Task: estimate the MACE-MPA-0 (machine-learned potential) result for a neutral vacancy on the K sublattice (VK) in KInH (R-3m) (24-atom supercell, elemental reference states).
Answer: formation energy 0.67 eV

Q: What does r2SCAN give for a neutral Hf antisite on the Sb site (HfSb) in HfZrSbAs (P-3m1) (32-atom supercell, elemental reference states)?
A: The formation energy is 5.04 eV.